Task: estimate the HSE06 hybrid DFT result for RbKSeS (#156).
Answer: theoretical band gap 2.07 eV

Q: What does BLYP give for Ag3AsSe4 (#215) (remark: without LO-TO splitting)?
A: The highest-frequency Γ mode without LO–TO splitting is 185 cm^-1.

Q: What does B1WC give for Na2Al2P2S (C2/m)?
A: The theoretical band gap is 3.02 eV.

Q: What does DFT (PBEsol) give for Rh2PdZn3 (#123)?
A: The formation energy is -0.46 eV/atom.

Q: What does TPSS give for ordered Mg0.5Hg0.5S (#122)?
A: The reciprocal of the direction-averaged inverse hole effective mass is 0.534 m_0.

Q: What does r2SCAN meta-GGA give for Ta4CuPtAl4 (#38)?
A: The formation energy is -0.38 eV/atom.

Task: estimate the r2SCAN meta-GGA result for CdAlPS (#160).
Answer: bulk modulus B0 76 GPa

Q: What does r2SCAN meta-GGA give for ZnPbSn2S2Se2 (#10)?
A: The V/N is 24.8 Å3/atom.